Formula	Symmetry	Case	Functional	Result	experimental value
Cd3CoSeS3	Amm2	-	PET-OMat-S (machine-learned potential)	enthalpy of formation -0.44 eV per atom	-
CaMgTi4O8	Amm2	-	DFT (PBE)	magnetization M 0.02 μB per atom	-
CrB-type zirconium monosilicide	-	-	DFT (PBEsol)	enthalpy of formation -1.03 eV per atom	ZrSi (FeB type, Pnma): formation enthalpy -37 kcal/mol (298 K)
ordered PbS0.5Se0.5	P4/mmm	(110)-oriented surface, t_film = 9.0 Å	r2SCAN meta-GGA	ionization potential 4.42 eV	-